{"formula": "Th₂Ni₂SnBi", "sg": "P4̄m2", "xc": "anisotropic Eliashberg theory in PBEsol", "Tc (aniso. Eliashberg) [K]": 0.3}
{"formula": "MgZr2Re", "sg": "Fm-3m", "xc": "anisotropic Eliashberg theory in PBEsol", "Tc (aniso. Eliashberg) [K]": 0.1}
{"formula": "ScIrSi₂", "sg": "Pnma", "xc": "anisotropic Eliashberg theory in PBEsol", "Tc (aniso. Eliashberg) [K]": 0.0}
{"formula": "Y₃Sc₆Tl₂PbC₃", "sg": "P4/mmm", "xc": "anisotropic Eliashberg theory in PBEsol", "Tc (aniso. Eliashberg) [K]": 0.0}
{"formula": "SrPtP", "sg": "P6₃/mmc", "xc": "anisotropic Eliashberg theory in PBEsol", "Tc (aniso. Eliashberg) [K]": 3.0}
{"formula": "CaCoGe₂", "sg": "Cmcm", "xc": "anisotropic Eliashberg theory in PBEsol", "Tc (aniso. Eliashberg) [K]": 2.8}
{"formula": "ScIr3B", "sg": "Pm-3m", "xc": "anisotropic Eliashberg theory in PBEsol", "Tc (aniso. Eliashberg) [K]": 0.0}
{"formula": "NaSnTe₂", "sg": "R3̄m", "xc": "anisotropic Eliashberg theory in PBEsol", "Tc (aniso. Eliashberg) [K]": 0.8}
{"formula": "shandite-type Pd₃Pb₂Se₂", "xc": "anisotropic Eliashberg theory in PBEsol", "Tc (aniso. Eliashberg) [K]": 2.0}
{"formula": "CaLaSi₄", "sg": "I4̄m2", "xc": "anisotropic Eliashberg theory in PBEsol", "Tc (aniso. Eliashberg) [K]": 1.0}
{"formula": "AcRu₂As₂", "sg": "I4/mmm", "xc": "anisotropic Eliashberg theory in PBEsol", "Tc (aniso. Eliashberg) [K]": 3.9}
{"formula": "LaPtSi", "sg": "I4₁md", "expt.": "superconducting temperature = 3.48 K (tI12)", "xc": "anisotropic Eliashberg theory in PBEsol", "Tc (aniso. Eliashberg) [K]": 6.2}
{"formula": "TiZn7", "sg": "Fm-3m", "xc": "anisotropic Eliashberg theory in PBEsol", "Tc (aniso. Eliashberg) [K]": 0.8}
{"formula": "LiCu₃Be₂", "sg": "P4/mmm", "xc": "anisotropic Eliashberg theory in PBEsol", "Tc (aniso. Eliashberg) [K]": 0.0}
{"formula": "YPt₃Ge", "sg": "P4mm", "xc": "anisotropic Eliashberg theory in PBEsol", "Tc (aniso. Eliashberg) [K]": 0.0}
{"formula": "NaPd3H2", "sg": "Cmmm", "xc": "anisotropic Eliashberg theory in PBEsol", "Tc (aniso. Eliashberg) [K]": 0.3}